NaCuSe (#67) was studied in PBEsol, where its theoretical smallest direct gap equals 2.021 eV.
Within SCAN0, GaIn₅As₃Sb₃ (#25) (remark: doubtful) is found to have a theoretical smallest direct gap of 0.405 eV.
Within TPSSh, double perovskite Sr2AlTaO6 (Fm-3m) (+2% uniaxial strain along [110]) is found to have a theoretical smallest direct gap of 4.487 eV and a median energy of the optical transitions of 10.26 eV.
Within r2SCAN+D3(BJ), C2H4N2Se2 (P21/c) (on the lattice of C2H4N2S2) is found to have a theoretical smallest direct gap of 1.920 eV.